Simulation summary

C2 Ti1 V1 (space group #123) by PET-OMAD-S (machine-learned potential) => cell volume per atom 9.3 Å^3/atom
Al1 Ga1 N2 (space group #156), P3m1 ordered phase, 33% dissimilar pairs by GGA-PBE => cell volume per atom 11.2 Å^3/atom
C5 Si3 Ti2 (space group #156) by GGA-PBEsol => cell volume per atom 11.4 Å^3/atom
Au1 Pb2 Sn2 (space group #41) by SevenNet-0 (machine-learned potential) (remark: doubtful: it relaxed to a cell whose proportions differ from the given one's by over 8%) => cell volume per atom 28.3 Å^3/atom
Ge1 Mo1 Si3 W1 (space group #38) by GGA-PBEsol => cell volume per atom 13.7 Å^3/atom
Mg1 O2 Zn1 (space group #5) by PW91 => cell volume per atom 12.3 Å^3/atom
Cr1 Mo1 Sb4 (space group #10) by PET-OMat-S (machine-learned potential) => cell volume per atom 23.4 Å^3/atom
Cd1 Ge1 In2 O6 (space group #187), at 2.5 GPa by r²SCAN => cell volume per atom 12.9 Å^3/atom